Q: What does r2SCAN+D3(BJ) give for a two-dimensional (2D) nanosheet of HfS₆Zr₂ (R-3, No. 148) (1 layer thick)?
A: The calculated smallest valence-to-conduction band gap at the same k-point is 2.017 eV.

Task: estimate the HSE06 hybrid DFT result for the (100) AuNaSe₂ surface (P2₁/c, No. 14) (13.6-Å-thick slab).
Answer: calculated smallest valence-to-conduction band gap at the same k-point 1.710 eV

Task: estimate the r2SCAN+SOC result for the (110) HgSb₂ surface (I4₁/amd, No. 141) (8.2-Å-thick slab).
Answer: calculated smallest valence-to-conduction band gap at the same k-point 0.696 eV

Q: What does MS1 give for a two-dimensional (2D) nanosheet of Hf₂Se₆Ti (P-31m, No. 162) (4-layer stack)?
A: The calculated smallest valence-to-conduction band gap at the same k-point is 0.938 eV.